Within DFT-r2SCAN, ZrCuSiP [P4/nmm] is found to have a T_c (μ* = 0.10) of 0.00 K and a T_c (μ* = 0.16) of 0.00 K. the barium strontium gallium germanide BaSr2Ga2Ge2 [Immm] was studied in DFT-r2SCAN, where its T_c (μ* = 0.10) equals 0.65 K and its T_c (μ* = 0.16) equals 0.11 K. CoGa4Al intermetallic [I4/mcm] was studied in DFT-r2SCAN, where its T_c (μ* = 0.10) equals 4.6 K and its T_c (μ* = 0.16) equals 2.2 K. LaNi2In [Pmma] was studied in DFT-r2SCAN, where its T_c (μ* = 0.10) equals 0.38 K and its T_c (μ* = 0.16) equals 0.00 K. CaPdCd [Pnma] was studied in DFT-r2SCAN, where its T_c (μ* = 0.10) equals 0.00 K and its T_c (μ* = 0.16) equals 0.00 K. Within DFT-r2SCAN, the strontium platinum antimonide SrPtSb [P-6m2] is found to have a T_c (μ* = 0.10) of 1.3 K and a T_c (μ* = 0.16) of 0.42 K. the calcium iridium silicide CaIrSi3 [I4mm] was studied in DFT-r2SCAN, where its T_c (μ* = 0.10) equals 5.2 K and its T_c (μ* = 0.16) equals 2.3 K. ScZn2 [P63/mmc] was studied in DFT-r2SCAN, where its T_c (μ* = 0.10) equals 1.5 K and its T_c (μ* = 0.16) equals 0.35 K.